Simulation summary

Q: What does r²SCAN+rVV10 give for the reaction MoO2Cl2 → MoO2Cl* + Cl* on W(110)-(2×1)-O (0.5 ML, threefold hollow sites) (in-plane cell area 1.13 nm²) (remark: this method missed its lab check on barriers; a bond of the adsorbed molecule is much longer than in the gas; a lower path may exist; a structure isn't fully relaxed; other bonds change too)?
A: The activation barrier (from the adsorbed state) is 0.24 eV.

Task: estimate the r²SCAN+rVV10 result for the reaction Mo(NtBu)2(NMe2)* + H2 → MoH(NtBu)2* + HNMe2 on wurtzite CoO(0001) with 5.7 bridging OH per nm² (a model of cobalt's native oxide), carrying the product of O-H* + Mo(NtBu)2(NMe2)2 → O-Mo(NtBu)2(NMe2)* + HNMe2 (in-plane cell area 1.40 nm²) (remark: not checked against measurements; the reference surface relaxed to a lower form).
Answer: activation barrier (from the adsorbed state) 1.14 eV, transition-state energy (relative to the separated reactants) 1.07 eV, reaction energy (from the separated reactants to the adsorbed products) -0.31 eV, reaction energy (from the separated reactants to the separated products) 0.96 eV and desorption energy of the gaseous product 1.27 eV

Task: estimate the HSE06-D3(BJ)//r²SCAN+rVV10 result for the reaction MoCl3(μ-O)* + H2 → MoHCl2(μ-O)* + HCl on Si(100)-(2×1), with one H on each dimer atom, carrying the product of MoOCl4 → MoOCl3* + Cl* (opening one of the surface's Si-Si bonds) (1.18 nm² cell) (remark: not checked against measurements; a lower path may exist; the precursor's own reaction is doubtful).
Answer: activation barrier (from the adsorbed state) 1.06 eV, transition-state energy (relative to the separated reactants) 0.98 eV and largest barrier from a minimum on the path itself 1.24 eV

Q: What does rev-vdW-DF2//r²SCAN+rVV10 give for the reaction O-H* + MoO2(acac)2 → O-MoO2(acac)* + Hacac (MoO2(acac)2 = bis(acetylacetonato)dioxomolybdenum) at a full inhibitor layer of aniline (bound by aniline + OH* → C6H6N* + H2O; 4.5 per nm²) on non-crystalline Al<sub>2</sub>O<sub>3</sub> with 7.2 surface OH groups per square nanometer (in-plane cell area 1.11 nm²) (remark: not checked against measurements; a surface atom is drawn up, over an unknown barrier; crowded by its periodic images; from a constrained structure, not a true saddle; one patch of a glass that a learned potential made; the slab has a lower form)?
A: The activation barrier (from the adsorbed state) is 5.47 eV.

Q: What does ωB97M-V//r²SCAN+rVV10 give for the reaction O-H* + SiH3Cl → O-SiH3* + HCl on non-crystalline HfO<sub>2</sub> with 6.7 surface OH groups per square nanometer (in-plane cell area 1.19 nm²) (remark: r2SCAN+rVV10 missed its lab check on barriers; a lower path may exist; one patch of a glass that a learned potential made; other bonds change too)?
A: The activation barrier (from the adsorbed state) is 0.91 eV and the transition-state energy (relative to the separated reactants) is 0.29 eV.

Task: estimate the HSE06-D3(BJ)//r²SCAN+rVV10 result for the reaction O-H* + CCTBA → O-Co2(CO)6(C6H10·H)* (CCTBA = dicobalt hexacarbonyl tert-butylacetylene) on methylated amorphous SiO<sub>2</sub> with 2.8 × 10¹⁴ Si-CH<sub>3</sub>/cm² and 1.4 × 10¹⁴ OH/cm² (SiOCH model) (in-plane cell area 1.45 nm²) (remark: r2SCAN+rVV10 missed its lab check on barriers; a lower path may exist; one patch of a glass that a learned potential made; the slab may have a lower form).
Answer: activation barrier (from the adsorbed state) 2.24 eV and transition-state energy (relative to the separated reactants) 1.39 eV

Q: What does optB88-vdW//r²SCAN+rVV10 give for the reaction N-H* + Hf(MeCp)2Me(OMe) → N-Hf(MeCp)2Me* + MeOH (Hf(MeCp)2Me(OMe) = methoxo(methyl)bis(methylcyclopentadienyl)hafnium) on amorphous Si3N4 with 4.3 F and 4.3 NH per nm² (1.16 nm² cell) (remark: r2SCAN+rVV10 missed its lab check on barriers; its edge-sharing tetrahedra may be unusually reactive; one patch of a glass that a learned potential made; the slab has a lower form)?
A: The activation barrier (from the adsorbed state) is 1.20 eV and the transition-state energy (relative to the separated reactants) is -0.01 eV.

Q: What does rev-vdW-DF2//r²SCAN+rVV10 give for the reaction SiMe2(NMe2)2 → SiMe2(NMe2)* + NMe2* (SiMe2(NMe2)2 = bis(dimethylamino)dimethylsilane) on bare cubic TaN(100), distorted (1.54 nm² cell) (remark: r2SCAN+rVV10 missed its lab check on barriers; a structure isn't fully relaxed; its electronic state is in doubt; the ideal slab's distortion is peculiar to this cell)?
A: The activation barrier (from the adsorbed state) is 0.09 eV and the transition-state energy (relative to the separated reactants) is -1.96 eV.

Task: estimate the optB88-vdW//r²SCAN+rVV10 result for the reaction MoO2Cl2 → MoO2Cl* + Cl* at a full inhibitor layer of butanoic acid (bound by nPrCOOH → C4H7O2* + ½ H2; 5.6 per nm²) on clean TiN(100) surface (in-plane cell area 1.78 nm²) (remark: not checked against measurements; from a constrained structure, not a true saddle; its electronic state is in doubt; the adsorbed precursor is ionized, so this holds only at about one per cell).
Answer: activation barrier (from the adsorbed state) 3.21 eV

Q: What does rev-vdW-DF2//r²SCAN+rVV10 give for the reaction Ru(C5H5)* + H2 → RuH(C5H5)* + H* (with that H on an atom that held the fragment) on a-TiO<sub>2</sub> with 4.1 OH nm⁻², bearing O-Ru(C<sub>5</sub>H<sub>5</sub>)* from O-H* + RuCp2 → O-Ru(C<sub>5</sub>H<sub>5</sub>)* + CpH (in-plane cell area 1.46 nm²) (remark: not checked against measurements; a lower path may exist; includes a rearrangement of the surface; one patch of a glass that a learned potential made)?
A: The activation barrier (from the adsorbed state) is 1.01 eV.

Q: What does ωB97M-V//r²SCAN+rVV10 give for the reaction MoH2(C5H5)* + H2 → MoH3(C5H5)* + H* (with that H on an atom that held the fragment) on hydroxylated monoclinic ZrO2(-111), with 4.5 bridging OH per nm², carrying the product of O-H* + MoCp2H2 → O-MoH2(C5H5)* + CpH (1.33 nm² cell) (remark: not checked against measurements; a higher saddle may lie on the way; an unconfirmed saddle)?
A: The activation barrier (from the adsorbed state) is 0.51 eV and the transition-state energy (relative to the separated reactants) is 0.32 eV.

Task: estimate the r²SCAN+rVV10 result for the reaction HfCp(NMe2)3 → Hf(C5H5)(NMe2)2* + NMe2* (HfCp(NMe2)3 = (cyclopentadienyl)tris(dimethylamido)hafnium) on clean TiC(100) surface (in-plane cell area 1.21 nm²) (remark: this method missed its lab check on barriers; a higher saddle may lie on the way; crowded by its periodic images; the saddle covers only part of the step; the saddle may be that of another motion).
Answer: activation barrier (from the adsorbed state) 0.45 eV and transition-state energy (relative to the separated reactants) -1.20 eV